YScAgCu, (110)-oriented film, ~10 Å thick by optB88-vdW → work function 3.53 eV